Computed values

formula; symmetry; system; theory; result
Cu (copper); Fm-3m, #225; adsorbed P* on the (111) facet, hcp-hollow P, 3-fold coordinated by terrace Cu in the middle of a terrace 12.4 Å across, non-reconstructed (557) slab with close-packed A-type edges (square microfacets), 7.6 Å of step per P atom; GGA-PBEsol; "perpendicular distance d⊥ above the bulk-terminated terrace 1.58 angstrom; minimum P-Cu distance 2.20 angstrom"
Co (cobalt); Fm-3m, #225; Ag impurity on the (111) surface, Ag dopant occupying a surface Co lattice site in the middle of the terrace, one dopant per 7.3 Å step length, non-reconstructed (332) vicinal slab, 11.3 Å terraces, close-packed B-step with a triangular microfacet; GGA-PBEsol; "perpendicular distance d⊥ above the bulk-terminated terrace 0.48 angstrom; minimum Ag-Co distance 2.55 angstrom"